First-principles data

Task: estimate the r²SCAN result for Ba2ZrTiN4 (P4mm).
Answer: specific heat capacity at constant volume c_V (T = 298 K) 0.343 J/(g K)

Q: What does r²SCAN+rVV10 give for K2ZnSiSe4 (Fddd, No. 70)?
A: The specific heat capacity at constant volume c_V (T = 298 K) is 0.384 J/(g K).

Task: estimate the r²SCAN result for Li2SrGeS4 (I-42m, No. 121).
Answer: specific heat capacity at constant volume c_V (T = 298 K) 0.583 J/(g K)

Task: estimate the r²SCAN result for Gd2Ge2O7 (gadolinium pyrogermanate) (P41212, No. 92).
Answer: specific heat capacity at constant volume c_V (T = 298 K) 0.363 J/(g K)

Q: What does r²SCAN+rVV10 give for antifluorite Rb2Se (Fm-3m)?
A: The specific heat capacity at constant volume c_V (T = 298 K) is 0.296 J/(g K).

Task: estimate the r²SCAN+rVV10 result for I-copper tungsten selenide.
Answer: specific heat capacity at constant volume c_V (T = 298 K) 0.262 J/(g K)

Task: estimate the r²SCAN result for TlAgV2O6 (C2/c, No. 15).
Answer: specific heat capacity at constant volume c_V (T = 298 K) 0.380 J/(g K)

Task: estimate the r²SCAN+U result for Li2MnSiO4 (lithium manganese silicate) (Pc, No. 7).
Answer: specific heat capacity at constant volume c_V (T = 298 K) 0.854 J/(g K)